Computed values

MACE-MPA-0 (machine-learned potential) predicts that cubic ordered Rb4Sn0.5Ge0.5S4 (space group F-43m) (+0.5% uniaxial strain parallel to [001]) has a volume of 34.0 Å³/atom.

DFT (PBEsol) predicts that rhombohedral Ti2CSi (space group R-3m) (under biaxial strain of +0.75% in the (10-10) plane) has a volume of 12.9 Å³/atom.

DFT (PBE) predicts that Cr2Mn3B2 (space group C2/c) has an energy of formation of -0.27 eV/atom.

BLYP predicts that tetragonal CuAl3 (space group I4/mmm) has a density of states within about 0.2 eV of the Fermi level of 0.338 states/eV per atom and a mean Fermi velocity of 13.09 10⁵ m/s.